Within r2SCAN+rVV10, a wurtzite Al0.67Sc0.33N(0001) film sandwiched between Si-terminated CoSi2(111) electrodes under short-circuit conditions (8 cation planes thick, ordered alloy with zigzag chains of the rarer cation, fluorite-type CoSi2 strained to fit the film, abrupt single-domain model, polarized from bottom to top, with one N moved from the film's outermost layer into the electrode at the bottom interface, one per 83 Å², neutral cell) (remark: not checked against measurements; an electrode reconstructed) is found to have a total-energy change for uptake of that nitrogen atom by the electrode of 3.09 eV, a Bader electron transfer from the defect to the bottom electrode atoms of -0.94, an electrons transferred from defect to top-electrode atoms (Bader) of 0.13, a Bader charge of the moved N of -2.19 e and a depth of the moved N past the electrode's first metal plane of 1.33 Å.
Within r2SCAN+rVV10, a shorted capacitor of wurtzite AlN (0001) between O-ended IrO2(101) electrodes (8 cation planes thick, rutile IrO2 strained to fit the film, single domain, polarized from bottom to top, with one N moved from the film's outermost layer into the electrode at the bottom interface, one per 50 Å², neutral cell) (remark: not checked against measurements; an electrode reconstructed; the vacancy moved or changed its form; the defect is spread over several sites) is found to have a total-energy change for uptake of that nitrogen atom by the electrode of -1.05 eV, a Bader electron transfer from the defect to the bottom electrode atoms of 0.25, an electrons transferred from defect to top-electrode atoms (Bader) of -0.03, a Bader charge of the moved N of -0.71 e and a depth of the moved N past the electrode's first metal plane of 1.76 Å.
a shorted capacitor of wurtzite AlN (0001) between Al(111) electrodes (8 cation planes thick, fcc Al strained to fit the film, abrupt single-domain model, polarized from bottom to top, with one N moved from the film's outermost layer into the electrode at the bottom interface, one per 58 Å², neutral cell) was studied in r2SCAN+rVV10 (remark: not checked against measurements; an electrode reconstructed), where its total-energy change for uptake of that nitrogen atom by the electrode equals 1.85 eV, its Bader electron transfer from the defect to the bottom electrode atoms equals -1.71, its electrons transferred from defect to top-electrode atoms (Bader) equals -0.02, its Bader charge of the moved N equals -2.40 e and its depth of the moved N past the electrode's first metal plane equals 1.96 Å.
Within PBEsol on r2SCAN+rVV10 geometries, a wurtzite Al0.67Sc0.33N(0001) film sandwiched between Si-terminated NiSi2(111) electrodes under short-circuit conditions (8 cation planes thick, ordered alloy with zigzag chains of the rarer cation, fluorite-type NiSi2 strained to fit the film, abrupt single-domain model, polarized from bottom to top, with one N moved from the film's outermost layer into the electrode at the top interface, one per 83 Å², neutral cell) (remark: not checked against measurements; includes the electrode's rearranging) is found to have a total-energy change for uptake of that nitrogen atom by the electrode of 4.13 eV.
a shorted capacitor of wurtzite AlN (0001) between MoSi2(110) electrodes (8 cation planes thick, tetragonal MoSi2 strained to fit the film, abrupt single-domain model, polarized from bottom to top, with one N moved from the film's outermost layer into the electrode at the bottom interface, one per 75 Å², neutral cell) was studied in PBEsol with a finer k-mesh on r2SCAN+rVV10 geometries (remark: not checked against measurements; an electrode reconstructed), where its total-energy change for uptake of that nitrogen atom by the electrode equals 3.17 eV.